Simulation summary

N-substituted O site at the (100) twin boundary of monoclinic-phase HfO2, charge -1, one solute atom per 1.10 nm²
functional: PBEsol
remark: not checked against measurements; no finite-size charge correction
E_seg,min (from a substitutional site in bulk HfO2, negative if bound): -0.05 eV